DFT results

Crystal & Space group & Functional & Result \\
\hline
Ba$_2$OsO$_6$ & P$\bar{3}$m1, trigonal & PBEsol & lowest ω$_{opt}$(Γ) (< 0 if imaginary) 92.31 cm-1; ⟨ε$_∞$⟩ 6.324; long-wavelength index of refraction (isotropic average) 2.515 \\
ScRhNiLi & F$\bar{4}$3m, cubic & PET-OMat-S (machine-learned potential) & lowest ω$_{opt}$(Γ) (< 0 if imaginary) 143.0 cm-1 \\